{"compound": "vacant O site with NH introduced, near the interface of amorphous HfO₂ on amorphous In₂O₃", "system": "2.4 Å from interface 1 on the amorphous In₂O₃ side", "method": "HISS", "remark": "one site in one model; a lower structure may be missing; the passivant doesn't stay bonded at the defect; the defect moves or rebonds away from this site; not checked against measurements", "binding energy (positive if bound) relative to a free NH radical (Fermi level at mid-gap of amorphous In2O3) [eV]": 3.19}
{"compound": "monoclinic Ga₂O₃", "system": "zinc substitutional on gallium (Zn_Ga), Ga sublattice position coordinated by 4 O atoms, mean separation 1.84 Å, total spin magnetization 2 μB (charge state +1), 1 μB (charge state 0), metastable state of the 0 defect", "method": "DD-r2SCAN", "transition level above valence band (+1/0) [eV]": 1.43, "transition level below conduction band (+1/0) [eV]": 4.11}
{"compound": "an N dangling bond (backed by three Ga) with added H near the interface of Si3N4 on the polar faces of GaN", "system": "1.1 Å into the GaN from interface 2, the N face, (000-1), of GaN against Si3N4", "method": "HISS", "remark": "one site in one model; a lower structure may be missing; not checked against measurements", "passivation reaction energy (negative if exothermic) exchanging atoms with H2 molecules (Fermi level at mid-gap of GaN) [eV]": -2.48}
{"compound": "oxygen adatom on niobium (100)", "method": "transition-state theory on RPBE with r2SCAN+rVV10's prefactor", "remark": "the same calculation in r2SCAN+rVV10 missed its lab check on barriers", "rate per path of hopping in the easiest direction (25 °C) [s⁻¹]": 5.1e+06, "rate per path of hopping in the easiest direction (100 °C) [s⁻¹]": 8.4e+07, "rate per path of hopping in the easiest direction (250 °C) [s⁻¹]": 2e+09, "rate per path of hopping in the easiest direction (400 °C) [s⁻¹]": 1.2e+10}
{"compound": "NbSi₂", "space_group": "P6₂22", "system": "hydrogen at an interstitial site (Hᵢ), lowest-energy site, H coordinated by 2 Si and 2 Nb, relative to gas-phase H₂", "method": "r2SCAN", "remark": "not checked against measurements", "solution energy (without zero-point energy) [eV]": 0.78, "solution energy (with zero-point energy) [eV]": 0.85}
{"compound": "Co", "space_group": "Fm3̄m", "system": "C atom adsorption on the (111) surface, unreconstructed, B step (close-packed, triangular microfacet), vicinal (332), terrace width 11.3 Å, 1 C per 7.3 Å of step, C at the step bonded to 1 step-foot, 2 terrace and 2 step-edge Co", "method": "PBEsol", "remark": "not checked against measurements", "energy relative to its best terrace site [eV]": -0.42}
{"compound": "short-circuited Rh(110)/HfO₂(001)/Rh(110) capacitor with a polar Pca2_1 film", "system": "8 cation planes thick, fcc Rh strained to fit the film, abrupt single-domain model, polarization counted from cubic fluorite, polarized from bottom to top, with one O moved from the film's outermost layer into the electrode at the top interface, one per 79 Å², neutral cell, planes counted from the interface that the polarization points away from", "method": "r2SCAN+rVV10", "remark": "not checked against measurements", "defect-induced band shift relative to the Fermi level in cation plane 7 [eV]": -0.28, "defect-induced band shift relative to the Fermi level in cation plane 8 [eV]": -0.15}
{"compound": "CuScP₂Se₆ monolayer isostructural with monolayer CuInP₂S₆", "system": "polar-start relaxation, P pointing up", "method": "PBEsol", "remark": "not checked against measurements; another form is lower than the polar one", "valence band maximum relative to the vacuum above [eV]": -5.514, "conduction band minimum relative to the vacuum above [eV]": -4.135}